Computed values

When Ba2NiIrO6 [P63mc] is calculated with DFT (r2SCAN), the max. atomic moment is 1.62 μB, the J_s is 0.00 T and the E(lowest non-FM order) − E(FM) is -21 meV per magnetic atom.